PBE+D3(BJ) gives γ-germanium nitride a volume of 10.2 Å³ per atom.